Computed values

GdRu4Sn6 in I-42m by HSE06 => magnetic moment per atom 0.7 μ_B/atom
HfTa₂VC₃ in #160, neutral point defect Hf(V), 28-atom cell, chemical potentials of the pure elements by MS1 (remark: doubtful: it includes the strain energy of another functional's geometry) => defect formation energy -0.6 eV
Sc4IrCoNi2 in R-3m, (11-20) surface, 8.9 Å film by r2SCAN+rVV10 => work function φ 3.9 eV
Sr₂Ag₃ZnAl₄ in #21, point defect Mg(Ag) (4-fold site), substituted fraction x = 1/9 by r2SCAN => length of lattice vector a 6.318 Å, b lattice parameter 6.299 Å, c-axis length 11.02 Å, average of the 4 shortest interatomic distances from the doping site 2.758 Å, atomic volume change ΔΩ/Ω0 1.060 %